Computed values

Mg$_2$Sb in I4/mmm, No. 139 by r2SCAN meta-GGA -> mean Bader basin volume (Mg) 9.5 Å³, mean Bader basin volume (Sb) 51.2 Å³
Cu$_2$P$_2$Sr in I4/mmm, No. 139 by r2SCAN meta-GGA -> states at the Fermi level 0.21 per eV per atom
Ru$_6$TaZr$_5$ in Immm, No. 71 by r2SCAN meta-GGA -> interband ε2 (0.5 eV) 45, interband ε2 (0.75 eV) 40, interband ε2 (1 eV) 28, interband ε2 (1.25 eV) 25, interband ε2 (1.5 eV) 23, interband ε2 (2 eV) 22
SrIn5 in P6/mmm by r2SCAN meta-GGA -> colour CIELAB (L*) 93, colour CIELAB (a*) 0.00, colour CIELAB (b*) 2, colour CIELAB (C*) 2
GeSe$_4$Sr$_2$ in P2$_1$/m, No. 11 by r2SCAN+rVV10 shifted to the HSE06 gap -> refractive index at 589 nm (nearly perpendicular to the bc plane) 2.52, refractive index at 589 nm (at 8° from c) 2.56, refractive index at 589 nm (along b) 2.59
F$_2$OPu in C2/c, No. 15 by r2SCAN meta-GGA -> site moments (Pu) 3.57 μB, site moments (O) -0.07 μB
K$_6$Po$_2$Se in Immm, No. 71 by HSE06 hybrid DFT -> calculated band gap 2.38 eV
Ag4TeSe in Amm2 by r2SCAN meta-GGA -> elastic constant (C11) 60.3 GPa, elastic constant (C12) 54.9 GPa, elastic constant (C13) 47.4 GPa, elastic constant (C22) 91.8 GPa, elastic constant (C23) 53.2 GPa, elastic constant (C33) 53.2 GPa